Computed values

We ran RPBE//rev-vdW-DF2 on the reaction Sc(N(CH3)2)3* → Sc(N(CH3)2)2* + N(CH3)2* on Al/Sc-terminated Al3Sc(111) precovered with 3.4 CH3CH(CH2)CH3 per nm² (cell cross-section 2.03 nm^2) (remark: the saddle has no imaginary mode on a rigid slab; it binds differently on the clean surface) and found that its energy of the transition state less that on the clean surface, both relative to the gas is 4.68 eV.
When the reaction Si-CH3 + HBr → Si-Br + CH4 of one molecule with one Si-CH3 bond in methyl-terminated OSG (SiCOH) with Me/Si ≈ 0.33 (Si30C10O55H30 cell) (attack at the Si of one SiO3C1 unit, 1.83 Å bond picked for low saddle-point energy, leaving C attached to 3 H and 1 Si at 110°, 110° and 112° to this bond) is calculated with rev-vdW-DF2 on r²SCAN+rVV10 geometries (remark: the same calculation in r2SCAN+rVV10 missed its lab check on reaction energies; the glass is a bond-switching model), the reaction energy (from the free gas and the empty glass, with the by-product removed to the gas, negative if favourable) is -0.85 eV.